DFT results

Formula & Case & Method & Largest Cl–Si–Cl bond angle [degrees] \\
\hline
gaseous Si(tBu)Cl3⁻ & doublet, anion of: (tert-butyl)trichlorosilane & ωB97X-D3(BJ) & 152 \\